harmonic transition-state theory on r2SCAN+rVV10//rev-vdW-DF2 gives the elementary reaction SiH4* → SiH3* + H* on the Si-terminated (111) surface of C54-phase TiSi2 at a preadsorbed Ti coverage of 17.6 nm⁻² (1.36 nm² cell) (remark: the same calculation in rev-vdW-DF2 missed its lab check on clean surfaces' barriers; the program warned about an electronic state; the saddle is mainly another motion than the bond's breaking) a reactive sticking coefficient at 300 °C (log10) of 0.0.
harmonic transition-state theory on optB88-vdW//rev-vdW-DF2 gives the reaction HCl* → Cl* + H* on Mo(110) precovered with 5.3 C per nm² (1.12 nm² cell) (remark: the same calculation in rev-vdW-DF2 missed its lab check on clean surfaces' barriers; the layer has a lower arrangement that the search missed; any barrier to entering the layer is left out; the saddle is mainly another motion than the bond's breaking) a log10 of the reactive sticking coefficient at 300 °C, neglecting site blocking by the layer of 0.0.